Simulation summary

r²SCAN+SOC gives trigonal Nb2CN [No. 156] a density of states within about 0.2 eV of the Fermi level of 0.353 states/eV per atom. r²SCAN predicts that a neutral Se vacancy in Cs2SeCl6 [Fm-3m] (36-atom cell, from the pure elements) has a formation energy of 4.68 eV. HSE03 predicts that a sheet of monoclinic SbAsTe3 [No. 12] (1 layer) has an ionization energy of 4.88 eV. PBEsol gives an As-on-O substitution (site 3 of 3) in monoclinic WBa2O3F4 [No. 9] (1 in 12) a substitution energy of 7.17 eV. r²SCAN gives a Zn-on-Cr substitution in A15 Cr3Ge (1 in 24) a lattice constant a of 4.560 Å, a mean distance from the doped site to its 14 nearest neighbours of 2.675 Å and a change in volume per atom of 0.921 %. PET-OMat-S (machine-learned potential) gives a Ti-on-Mo substitution in tetragonal RuMoVTa [No. 99] (1 in 8) a substitution energy of 0.07 eV. r²SCAN predicts that the (100) surface of Sc4FeCo3 [I4/mmm] (10.8 Å film) has a mean distance to the nearest neighbour of 2.623 Å, a distance between the film's outermost nuclei of 9.186 Å and a shortest distance between two atoms of 2.510 Å. PBEsol gives a (101) film of In2Pd4La (about 9 Å thick (on the ordered crystal's own axes), with Ga for the outermost In) a work function of 4.41 eV. HISS+SOC gives an orthorhombic rubidium pentafluoroantimonate(0 0 1) slab [No. 63] (6.8 Å film) a calculated smallest direct gap of 5.992 eV. PBEsol+D3(BJ) gives a neutral F interstitial in Na2SnF6 [P42/mnm] (36-atom cell) a net spin moment of the cell of 1 μB and a largest spin moment on one atom of 0.635 μB. PBEsol gives Ni substituting for W in WO3 [Pm-3m] (1 in 8) (remark: doubtful: the cell isn't fully relaxed) a substitution energy of 10.50 eV. r²SCAN+D3(BJ) predicts that a sheet of Nb3SBr7 [P3m1] (1 layer) has a calculated band gap of 1.01 eV. WC gives zircon-type yttrium arsenate [No. 141] a calculated band gap of 3.67 eV. HSE06 gives tetragonal Ga2Zn2Y [No. 139] an elastic constant C44 of 47.44 GPa and a Poisson's ratio (Hill average) of 0.275. r²SCAN predicts that the (101) surface of FeCu2Al4 [I4/mmm] (7.6 Å film) has a surface energy of 1.67 J/m2. SevenNet-l3i5 (machine-learned potential) gives a Pb-on-Al substitution (site 2 of 4) in trigonal Al4Ga2AsSb5 [No. 156] (1 in 16) a substitution energy of 0.72 eV. SOGGA predicts that a neutral Mg-on-Sc antisite in rhombohedral Au4ScMg2Sr [No. 166] (32-atom cell) has a density of states within about 0.4 eV of the Fermi level of 0.490 states/eV per atom. SCAN gives a neutral Ti vacancy in SrCaTi2O6 [I-42m] (40-atom cell) a net spin moment of the cell of 4 μB and a largest spin moment on one atom of 0.411 μB. r²SCAN predicts that Al substituting for In (site 3 of 4) in In2GaPAs2 [P3m1] (1 in 12) has a lattice constant a of 4.146 Å, a lattice constant c of 20.40 Å, a mean distance from the doped site to its 4 nearest neighbours of 2.407 Å and a change in volume per atom of -1.309 %. PBEsol predicts that a Cu-on-Sn substitution in rutile tin dioxide (1 in 8) (remark: doubtful: the moment doesn't fit the electron count, so bands are partly filled on this k-mesh) has a net spin moment of the cell of 0.527 μB and a largest spin moment on one atom of 0.215 μB. AM05 predicts that a neutral Sn-on-Si antisite (site 3 of 3) in orthorhombic SnSiGe2 [No. 25] (32-atom cell, from the pure elements) (remark: doubtful: it includes the strain energy of another functional's geometry) has a formation energy of -0.10 eV. r²SCAN+D4 predicts that a Se-on-Cl substitution (site 3 of 3) in orthorhombic Zn2Cl3Br [No. 25] (1 in 12) has a net spin moment of the cell of 1 μB and a largest spin moment on one atom of 0.540 μB. r²SCAN predicts that a monoclinic La6PSb5(0 1 0) slab [No. 12] (20.3 Å film) has a work function of 3.79 eV. r²SCAN predicts that a rhombohedral Ni4PdCo2(11-20) slab [No. 160] (6.3 Å film) has a net magnetic moment of 1.03 μB/atom. r²SCAN-L predicts that a sheet of monoclinic Mo3W2Se10 [No. 8] (2 layers) has an ionization energy of 5.08 eV. r²SCAN+D3(BJ)-ATM predicts that a neutral vacancy on the Se sublattice (site 8 of 10) in rhombohedral MoNb2Ta2Se10 [No. 160] (45-atom cell, from the pure elements) (remark: doubtful: it includes the strain energy of another functional's geometry) has a formation energy of 2.47 eV. HSE06+D3(BJ) gives a neutral Te interstitial in Mo4S4Se3Te [Cm] (24-atom cell, from the pure elements) (remark: doubtful: it includes the strain energy of another functional's geometry) a formation energy of 2.14 eV. optB88-vdW gives a tetragonal NiBaSi(1 0 1) slab [No. 129] (11.1 Å film) a work function of 2.56 eV. AM05 gives hexagonal Pb3Zr5As [No. 193] a density of states within about 0.4 eV of the Fermi level of 0.530 states/eV per atom. v2-sregTM gives a (10-10) film of Nb3Ti3GeSi2 (about 12 Å thick (on the ordered crystal's own axes)) a density of states within about 0.2 eV of the Fermi level of 0.844 states/eV per atom. HISS gives a monoclinic ZnCdMg2Se4(0 1 0) slab [No. 8] (10.4 Å film) a calculated smallest direct gap of 3.462 eV. HSE06 predicts that Te substituting for Se in Rh2AgSe4 [I41/amd] (1 in 16) has a density of states within about 0.4 eV of the Fermi level of 0.382 states/eV per atom.